First-principles data

stibnite (Sb2S3); HSE06 + spin-orbit coupling; intrinsic Seebeck coefficient at 900 K -515 uV/K
HgCd2S3 in Cc, No. 9; r²SCAN and r²SCAN+rVV10; refractive index nb (E ∥ b) 2.552; refractive index for light polarized at θ = 79° from z and φ = 0° from x 2.556; refractive index for light polarized at θ = 11° from z and φ = 180° from x 2.568
Se2S in P2_1, No. 4; r²SCAN+rVV10 and r²SCAN; Raman shift of the strongest line 328 1/cm; % of total integrated Raman intensity in the dominant peak 24; Raman efficiency of the strongest peak 5400 ×10⁻⁹ per cm per sr; spectrally integrated Raman efficiency (all bands) 23000 ×10⁻⁹ per cm per sr; ⟨ε∞⟩ 7.60
YMgInS4 in Imma, No. 74; HSE06 + spin-orbit coupling; undoped electrical conductivity over relaxation time along the a axis at 900 K 0.00018 ×10¹⁸ per Ω m s; intrinsic electrical conductivity in the b direction divided by the relaxation time at 900 K 0.00016 ×10¹⁸ per Ω m s; intrinsic c-axis conductivity per unit relaxation time (σc/τ) at T = 900 K 0.00017 ×10¹⁸ per Ω m s
GeAs2Se4 in R-3m; r²SCAN + spin-orbit coupling (remark: The undoped crystal's own electrons and holes change the coefficient by 10 μV/K or more up to 10¹⁸ per cm³ at 600 K and up to 10¹⁹ at 900 K, and the second set's often at heavier doping and lower temperature too. Those values hang on the gap, and on giving electrons and holes the same relaxation time. r2SCAN usually makes a gap too narrow. HSE06 gives these bands a gap of 0.75 eV); carrier concentration n = p in the undoped material at room temperature 3.1e+14 cm^-3; carrier concentration n = p in the undoped material at 600 K 3.5e+17 cm^-3; carrier concentration n = p in the undoped material at 900 K 5.3e+18 cm^-3
Ag2BeSnS4 in I-42m; r2SCAN; frequency of the highest phonon mode 557 1/cm; highest zone-centre LO frequency 557 1/cm; centroid of the phonon DOS 217 1/cm; first-moment Debye temperature 416 K; largest gap in the vibrational density of states (VDOS) 93 1/cm; vibrational energy at 0 K 40.3 meV/atom
FeSnSbO6 in P4_2nm, No. 102; r²SCAN+U (remark: without LO-TO splitting); top zone-centre optical mode 774 1/cm
CsCa(NO2)3 in R3, No. 146, p-type carriers; HSE06 + spin-orbit coupling (remark: The holes are so heavy that they may hop rather than move in bands, which the calculation assumes); highest power factor normalised by the relaxation time at room temperature 13 ×10¹⁰ W/(m K² s); highest power factor normalised by the relaxation time at 600 K 14 ×10¹⁰ W/(m K² s); highest power factor normalised by the relaxation time at 900 K 14 ×10¹⁰ W/(m K² s)
Zn2SiO4 in I-42d; r2SCAN; electron polaron coupling constant α 1.97; polaronic binding energy of a conduction electron 113 meV; polaron-renormalized electron effective mass 0.52 m0; Fröhlich electron-phonon coupling parameter for holes 7.07; mean longitudinal optical phonon energy 56 meV
Sr4PbI4 in C2/m, No. 12; r²SCAN+rVV10; per-axis rms displacement of Sr atoms from equilibrium at 0 K 0.049 Å; per-axis rms displacement of Pb atoms from equilibrium at 0 K 0.038 Å; per-axis rms displacement of I atoms from equilibrium at 0 K 0.050 Å
In2S in P31m; r²SCAN+rVV10; phonon free energy at 50 K 17 meV/atom; phonon free energy at 100 K 8 meV/atom; phonon free energy at 200 K -24 meV/atom; phonon free energy at 298 K -68 meV/atom; phonon free energy at 600 K -246 meV/atom; phonon free energy at 1000 K -543 meV/atom
ordered Mg0.75Cd0.25Te in P-43m, No. 215; r²SCAN+rVV10 and r²SCAN; Raman shift of the strongest line 127 1/cm; % of total integrated Raman intensity in the dominant peak 77; Raman efficiency of the strongest peak 130 ×10⁻⁹ per cm per sr; spectrally integrated Raman efficiency (all bands) 170 ×10⁻⁹ per cm per sr; ⟨ε∞⟩ 5.49